| Compound | Space group | Case | Functional | Remark | Result | observed |
|---|---|---|---|---|---|---|
| InAsO4 | Cmcm | - | MACE-MPA-0 (machine-learned potential) | - | volume 13.9 Å³/atom | - |
| Na4BaAs2 | R-3m | - | AM05 | - | energy of formation -0.61 eV/atom | - |
| AuPdPtLa | Pmmm | - | PET-OMAD-S (machine-learned potential) | - | shear modulus (Hill average) 25.39 GPa; Young's modulus (Hill average) 71.26 GPa; Poisson's ratio (Hill average) 0.403; longitudinal speed of sound in a polycrystal 3.364 km/s; transverse speed of sound in a polycrystal 1.355 km/s; elastic Debye temperature 170.8 K | - |
| rhombohedral NbKO3 | R3m | -2% biaxial strain parallel to (11-20) | QSGW | - | computed band gap 4.31 eV | - |
| In3Au3AlAs7 | R3m | - | hybrid DFT (HSE06) | - | computed band gap 0.00 eV | - |
| BiAuBa2 | Fm-3m | - | DFT (r2SCAN) | - | shear modulus (Hill average) 16.35 GPa; Young's modulus (Hill average) 42.06 GPa; elastic constant C11 64.83 GPa; elastic constant C12 16.78 GPa; elastic constant C44 12.58 GPa | - |
| Ag4Au2TaNbSe4S4 | Pmm2 | - | DFT (PBEsol) | - | computed band gap 1.09 eV | - |
| SnZnAg2Te4 | I-4 | +2.25% biaxial strain parallel to (001) | DFT (PBEsol) | without LO-TO splitting | top optical phonon 174 cm-1 | - |
| Rb4NaH5 | R-3m | - | DFT (PBEsol) | - | computed smallest direct gap 2.737 eV | - |
| Cd3N2 | R-3c | - | DFT (LDA) | - | energy of formation 0.40 eV/atom | Cd3N2 (Ia-3): formation enthalpy = 162 kJ/mol, or 0.336 eV/atom (298 K) |
| ordered ZnS0.8Te0.2 | R3m | - | TASK | - | hole mass (harmonic mean over directions) 0.348 m_e | - |
| MgSr5S6 | C2/m | -2.4% [010] uniaxial strain | DFT (PBEsol) | - | energy relative to the unstrained cell 3.592 meV/atom; uniaxial stress, positive in tension -1.917 GPa | - |
| AlRuBa2O6 | Fm-3m | +4.5% shear, axes [110] and [001] | HSE12 | not the ground state; without LO-TO splitting | top optical phonon 763 cm-1 | - |
| ZnWNbTa | I4/mmm | - | DFT (PBEsol) | - | volume 16.1 Å³/atom | - |
| rock-salt SnSe | Fm-3m | - | DFT (LDA) | doubtful; without LO-TO splitting | top optical phonon 43 cm-1 | - |
| ZnFe3 | Pm-3m | - | MACE-MPA-0 (machine-learned potential) | - | shear modulus (Hill average) 49.33 GPa; Young's modulus (Hill average) 133.6 GPa; elastic constant C11 175.0 GPa; elastic constant C12 141.5 GPa; elastic constant C44 97.71 GPa; Poisson's ratio (Hill average) 0.354 | - |
| Ti2VWN2 | P4mm | - | PET-MAD-S 1.6 (machine-learned potential) | - | volume 11.8 Å³/atom | - |
| HgBa2O2Br2 | C2/m | uniaxially strained by +2.4% along [001], zero transverse strain | DSH | - | computed band gap 6.18 eV | - |
| GaCu2Ni3 | P2/m | - | DFT (PBEsol) | - | computed band gap 0.00 eV | - |
| V3S3SeTe2 | Cm | - | r2SCAN+D3(BJ) | - | net moment 0.33 μB/atom | - |
| NiPdSi4 | R-3m | - | DFT (LDA) | - | volume 14.2 Å³/atom | - |
| LaPd4Pt | Cmmm | - | DFT (r2SCAN) | - | volume 18.4 Å³/atom | - |
| Zn5CdCaSe7 | R3m | - | DFT (r2SCAN) | - | mean electron mass 0.14 m_e | - |
| LaFClI | R3m | -0.75% biaxial strain in the (0001) plane | PET-MAD-S 1.6+D3(BJ) (machine-learned potential) | without LO-TO splitting | top optical phonon 309 cm-1 | - |